* H-terminated Si(111) (one H per surface Si atom), reaction Si-H* + Si2Cl6 → Si-Si(SiCl3)Cl2* + HCl (ligand exchange on a hydrogen-ended surface; SiCl3 = trichlorosilyl), A_cell = 1.15 nm²: r2SCAN+rVV10 (remark: not checked against measurements) Ea (from the adsorbed state) 2.44 eV, E(TS) − E(separated reactants) 2.10 eV, E(TS) − E(adsorbed products) 1.75 eV, overall energy barrier including desorption (largest rise from any state to a subsequent one) 2.44 eV
* hydroxyl-terminated α-Al2O3(0001) with 15.3 bridging OH groups per nm², etch step *Al + *OH + HCl(g) + H2O(g) → *Al-Cl + H2O(g) + H2O(g) (HCl turning OH into H2O, with H2O as the proton's relay), 1.37 nm² slab cell: HSE06-D3(BJ)//r2SCAN+rVV10 (remark: not checked against measurements; a barrierless path may exist; a higher saddle may lie on the way; a lower path may exist; the saddle covers only a later part of the step; the saddle may be that of another motion) forward activation energy, relative to the initial state (IS) 1.01 eV, energy of the TS referenced to the separated reactants -0.42 eV, overall barrier including desorption (largest rise from any state to a later one) 1.62 eV